DFT results

CrNbO4 in Cmcm
functional: GGA-PBE
remark: doubtful
hole effective mass (harmonic mean over directions): 2.383 m_e

NaLaZr2O6 in P4/mmm
functional: revTPSS
remark: doubtful
hole effective mass (harmonic mean over directions): 1.409 m_e

LiLaSb2O7 in I-4m2, -4.5% (001) biaxial strain
functional: SCAN
hole effective mass (harmonic mean over directions): 1.587 m_e

Cs2PdI2F4 in C2/m, uniaxial strain ε = -0.5% along [010]
functional: GGA-PBE
remark: doubtful
hole effective mass (harmonic mean over directions): 0.229 m_e